Q: What does DFT (PBE) give for Ba2GeMoO6 (P4/mmm)?
A: The C13 is 58.79 GPa, the C33 is 137.1 GPa, the C44 is 92.50 GPa and the maximum atom-resolved spin moment is 0.473 μ_B.

Task: estimate the DFT (PBEsol) result for Ga2Al3As5 (R3m).
Answer: C13 35.90 GPa, C33 141.4 GPa, C44 36.00 GPa, Poisson's ratio (Hill) 0.259, Vickers hardness predicted by an empirical model 6.180 GPa and longitudinal sound speed in the polycrystalline material 5.383 km/s

Q: What does revPBE+D3(BJ) give for HgLi₂I₄ (No. 82)?
A: The C13 is 14.90 GPa, the C33 is 21.86 GPa, the C44 is 7.54 GPa, the Poisson's ratio (Hill) is 0.356, the longitudinal sound speed in the polycrystalline material is 2.242 km/s and the aggregate shear-wave velocity VS is 1.059 km/s.

Task: estimate the r2SCAN meta-GGA result for PdSe (No. 131).
Answer: C13 89.70 GPa, C33 194.5 GPa, C44 7.69 GPa, Poisson's ratio (Hill) 0.427, longitudinal sound speed in the polycrystalline material 3.915 km/s and aggregate shear-wave velocity VS 1.398 km/s

Task: estimate the DFT (PBEsol) result for HfZrN2 (P4/mmm).
Answer: C13 104.5 GPa, C33 628.6 GPa, C44 123.7 GPa, Poisson's ratio (Hill) 0.249, longitudinal sound speed in the polycrystalline material 6.881 km/s and aggregate shear-wave velocity VS 3.975 km/s

Task: estimate the DFT (PBE) result for CsRbI2 (P-3m1).
Answer: C13 6.48 GPa, C33 23.98 GPa and C44 5.94 GPa

Task: estimate the DFT (PBEsol) result for AlScLa₂O₆ (No. 123).
Answer: C13 99.40 GPa, C33 367.9 GPa, C44 30.28 GPa, Poisson's ratio (Hill) 0.332, longitudinal sound speed in the polycrystalline material 6.715 km/s and aggregate shear-wave velocity VS 3.365 km/s

Task: estimate the PBE+D3(BJ) result for ordered In₀.₅Ga₀.₅S (No. 187).
Answer: C13 11.36 GPa, C33 39.11 GPa, C44 8.99 GPa and Poisson's ratio (Hill) 0.265

Q: What does PBE+D3(BJ) give for ordered InSe₀.₅S₀.₅ (No. 160)?
A: The C13 is 14.06 GPa, the C33 is 34.87 GPa, the C44 is 10.47 GPa and the Poisson's ratio (Hill) is 0.269.

Q: What does DFT (PBE) give for AlGa₂P₂As (No. 156)?
A: The C13 is 33.74 GPa, the C33 is 152.3 GPa and the C44 is 40.92 GPa.

Task: estimate the PBE+D3(BJ) result for Al4TeSe2S (P3m1).
Answer: C13 9.75 GPa, C33 35.04 GPa and C44 9.34 GPa

Task: estimate the rVV10 result for bct Sn (No. 139).
Answer: C13 40.29 GPa, C33 60.93 GPa, C44 10.00 GPa, Poisson's ratio (Hill) 0.400, longitudinal sound speed in the polycrystalline material 2.845 km/s and aggregate shear-wave velocity VS 1.164 km/s
When Sn (I41/amd) is measured, the longitudinal speed of sound is 3380 m/s (293 K) and the transverse speed of sound is 1670 m/s (298 K, rolled). When Sn (beta (white tin), I41/amd) is measured, the Poisson's ratio is 0.33.

Q: What does rev-vdW-DF2 give for NbTiN2 (P4/mmm)?
A: The C13 is 129.3 GPa, the C33 is 655.2 GPa, the C44 is 122.0 GPa, the Poisson's ratio (Hill) is 0.267, the longitudinal sound speed in the polycrystalline material is 8.697 km/s and the aggregate shear-wave velocity VS is 4.902 km/s.

Q: What does DFT (PBEsol) give for InSc₂YN₄ (No. 119)?
A: The C13 is 113.9 GPa, the C33 is 344.1 GPa, the C44 is 134.8 GPa, the Poisson's ratio (Hill) is 0.227, the longitudinal sound speed in the polycrystalline material is 7.782 km/s and the aggregate shear-wave velocity VS is 4.626 km/s.

Q: What does DFT (PBEsol) give for TiMg₄SiO₈ (No. 156)?
A: The C13 is 69.00 GPa, the C33 is 314.9 GPa, the C44 is 55.80 GPa, the Poisson's ratio (Hill) is 0.289, the longitudinal sound speed in the polycrystalline material is 7.640 km/s and the aggregate shear-wave velocity VS is 4.160 km/s.

Q: What does rev-vdW-DF2 give for GaN (No. 194)?
A: The C13 is 0.10 GPa, the C33 is 18.36 GPa and the C44 is -2.41 GPa.

Q: What does DFT (PBEsol) give for Pb2HfTiO6 (P4mm)?
A: The C13 is 87.17 GPa, the C44 is 31.21 GPa, the Poisson's ratio (Hill) is 0.324, the longitudinal sound speed in the polycrystalline material is 4.552 km/s, the aggregate shear-wave velocity VS is 2.324 km/s and the Debye temperature derived from elastic moduli is 326.7 K.

Task: estimate the r2SCAN meta-GGA result for chalcopyrite ZnSiP2 (I-42d).
Answer: C13 67.89 GPa, C33 148.2 GPa, C44 77.56 GPa, Poisson's ratio (Hill) 0.236, longitudinal sound speed in the polycrystalline material 7.134 km/s and aggregate shear-wave velocity VS 4.192 km/s

Task: estimate the DFT (PBEsol) result for GaScYN₃ (No. 156).
Answer: C13 100.2 GPa, C33 378.5 GPa, C44 79.99 GPa, Poisson's ratio (Hill) 0.317, longitudinal sound speed in the polycrystalline material 7.187 km/s and aggregate shear-wave velocity VS 3.718 km/s

Q: What does PBE+U give for CeSrO₃ (No. 156)?
A: The C13 is 63.83 GPa, the C33 is 122.1 GPa, the C44 is 49.95 GPa, the Poisson's ratio (Hill) is 0.379, the longitudinal sound speed in the polycrystalline material is 4.896 km/s and the aggregate shear-wave velocity VS is 2.165 km/s.

Task: estimate the DFT-LDA result for ordered CsCl₀.₅I₀.₅ (No. 166).
Answer: C13 14.20 GPa, C33 19.39 GPa, C44 12.90 GPa, Poisson's ratio (Hill) 0.325, longitudinal sound speed in the polycrystalline material 2.469 km/s and aggregate shear-wave velocity VS 1.257 km/s

Q: What does r2SCAN meta-GGA give for Hf2N2S (P63/mmc)?
A: The C13 is 103.3 GPa, the C33 is 286.8 GPa, the C44 is 80.54 GPa, the Poisson's ratio (Hill) is 0.309, the longitudinal sound speed in the polycrystalline material is 5.404 km/s and the aggregate shear-wave velocity VS is 2.841 km/s.

Q: What does DFT (PBE) give for SbPbBiO₆ (No. 149)?
A: The C13 is 45.13 GPa, the C33 is 79.09 GPa, the C44 is 32.28 GPa, the Poisson's ratio (Hill) is 0.301, the longitudinal sound speed in the polycrystalline material is 4.179 km/s and the aggregate shear-wave velocity VS is 2.231 km/s.

Task: estimate the DFT (PBE) result for AgNaCl₂ (No. 123).
Answer: C13 23.26 GPa, C33 53.18 GPa, C44 9.92 GPa, Poisson's ratio (Hill) 0.346, longitudinal sound speed in the polycrystalline material 3.577 km/s and aggregate shear-wave velocity VS 1.737 km/s

Q: What does DFT (PBE) give for ordered Sn₀.₅Si₀.₅C (No. 156)?
A: The C13 is 56.06 GPa, the C33 is 386.7 GPa and the C44 is 94.92 GPa.

Q: What does PBE+D3(BJ) give for ordered In₀.₅Ga₀.₅Se (No. 160)?
A: The C13 is 12.02 GPa, the C33 is 35.99 GPa, the C44 is 11.07 GPa and the Poisson's ratio (Hill) is 0.249.

Q: What does DFT (PBE) give for ordered Sn₀.₂Si₀.₈C (No. 156)?
A: The C13 is 55.47 GPa, the C33 is 476.4 GPa, the C44 is 124.4 GPa, the Poisson's ratio (Hill) is 0.186, the Vickers hardness predicted by an empirical model is 22.59 GPa and the longitudinal sound speed in the polycrystalline material is 9.665 km/s.

Task: estimate the DFT (PBE) result for AlN.
Answer: C13 99.73 GPa, C33 352.3 GPa and C44 110.1 GPa
When it is measured, the C13 is 100 GPa (wurtzite, 300 K), the C33 is 395 GPa (hexagonal, single crystal, 298 K) and the C44 is 125 GPa (wurtzite, 298 K).

Task: estimate the GFN1-xTB (tight binding) result for B₂NP (No. 156).
Answer: C13 80.02 GPa, C33 621.3 GPa and C44 149.1 GPa

Task: estimate the rev-vdW-DF2 result for ZnSnS₂ (No. 160).
Answer: C13 9.60 GPa, C33 28.52 GPa, C44 7.94 GPa and Poisson's ratio (Hill) 0.268

Task: estimate the r2SCAN meta-GGA result for TaVC2 (P4/mmm).
Answer: C13 127.9 GPa, C33 709.2 GPa, C44 195.8 GPa, Poisson's ratio (Hill) 0.215, longitudinal sound speed in the polycrystalline material 7.748 km/s and aggregate shear-wave velocity VS 4.667 km/s

Task: estimate the optB88-vdW result for HfZrCN (P3m1).
Answer: C13 96.47 GPa, C33 548.6 GPa, C44 113.5 GPa, Poisson's ratio (Hill) 0.245, longitudinal sound speed in the polycrystalline material 6.646 km/s and aggregate shear-wave velocity VS 3.862 km/s